At the RPBE level, orthorhombic AlBiPAs in Pmm2, #25 (in the unit cell of InAlPAs) shows a density of states within about 0.2 eV of the Fermi energy of 0.191 states/eV per atom and a Fermi velocity averaged over the Fermi surface of 6.006 10⁵ m/s.